Computed values

- CaCuSbSe3 (P21/m): HSE06 computed energy band gap 1.42 eV
- tetragonal Bi$_{2}$ZnO$_{6}$ (P4$_{2}$/mnm): GW (G₀W₀@HSE06) computed energy band gap 0.89 eV [expt.: band gap 1.8 eV (approximate, n-type conducting)]